| Crystal | Case | Theory | Remark | ΔE‡ relative to the separated reactants [eV] | Adsorbed-product state energy with respect to the isolated reactants [eV] | ΔEr for non-interacting reactants going to non-interacting products [eV] |
|---|---|---|---|---|---|---|
| unpassivated a-Al2O3 slab without adsorbates | reaction [C6H5N]H* + Ru(EtCp)2 → [C6H5N]Ru(EtCp)* + EtCpH (Ru(EtCp)2 = bis(ethylcyclopentadienyl)ruthenium) at a full inhibitor layer of aniline (bound by aniline → C6H6N* + H*; 2.7 per nm²), less one molecule per cell,, slab cell with a surface area of 1.11 nm² | ωB97M-V//r2SCAN+rVV10 | not checked against measurements; one patch of a glass that a learned potential made | 2.75 | 1.36 | 2.02 |